Crystal; Space group; Functional; Result
Sr2RhPt3Zn4; P-4m2; r²SCAN; "interband ε2 (3 eV) 11; interband ε2 (5 eV) 4.6"
La3Pt2Si4Zn2; No. 71; r²SCAN; "interband ε2 (3 eV) 14; interband ε2 (5 eV) 8.4"
silver sulphide (Ag2S); No. 19; r²SCAN; "interband ε2 (3 eV) 13; interband ε2 (5 eV) 8.8"
La2P3Y; No. 164; r²SCAN+rVV10; "interband ε2 (0.5 eV) 6.2; interband ε2 (0.75 eV) 11; interband ε2 (1 eV) 9.8; interband ε2 (1.25 eV) 9.0; interband ε2 (1.5 eV) 8.6; interband ε2 (2 eV) 9.0"
Al3YZr5; No. 193; r²SCAN; "interband ε2 (3 eV) 18; interband ε2 (5 eV) 7.0"
Ca3PdSn5; No. 189; r²SCAN; "interband ε2 (0.5 eV) 46; interband ε2 (0.75 eV) 24; interband ε2 (1 eV) 26; interband ε2 (1.25 eV) 29; interband ε2 (1.5 eV) 28; interband ε2 (2 eV) 21"
MgPdIn5; P4/mmm; r²SCAN; "interband ε2 (0.5 eV) 135; interband ε2 (0.75 eV) 92; interband ε2 (1 eV) 61; interband ε2 (1.25 eV) 40; interband ε2 (1.5 eV) 37; interband ε2 (2 eV) 20"
PtRhZn; No. 8; r²SCAN; "interband ε2 (3 eV) 12; interband ε2 (5 eV) 6.3"
B2LaNiRu; No. 119; r²SCAN; "interband ε2 (3 eV) 13; interband ε2 (5 eV) 7.6"
HfPt2Zn; No. 139; r²SCAN; "interband ε2 (0.5 eV) 55; interband ε2 (0.75 eV) 39; interband ε2 (1 eV) 39; interband ε2 (1.25 eV) 32; interband ε2 (1.5 eV) 25; interband ε2 (2 eV) 25"
ordered Ta0.5Nb0.5; No. 11; r²SCAN; "interband ε2 (3 eV) 18; interband ε2 (5 eV) 21"
BPZr3; No. 63; r²SCAN; "interband ε2 (0.5 eV) 36; interband ε2 (0.75 eV) 28; interband ε2 (1 eV) 22; interband ε2 (1.25 eV) 16; interband ε2 (1.5 eV) 21; interband ε2 (2 eV) 21"